Simulation summary

Zn₄C₄PN₇ (P1)
functional: BLYP
remark: doubtful: it includes the strain energy of another functional's geometry
E_mix (ref. ZnCN₂ and ZnCP₂, both I4̄2d): 23.32 meV atom⁻¹

ZnCPN (Fdd2)
functional: PET-OMAD-S (machine-learned potential)
remark: doubtful: the cell and its end members may not have kept one structure
E_mix (ref. ZnCN₂ and ZnCP₂, both I4̄2d): 17.31 meV atom⁻¹